Simulation summary

Q: What does r2SCAN+D3(BJ) give for Cu_{Mg} (site 3 of 3) in Mg2Pt3Al (Cmmm, orthorhombic) (1 in 12)?
A: The electronic density of states near the Fermi level (within about 0.4 eV) is 0.207 states/eV per atom.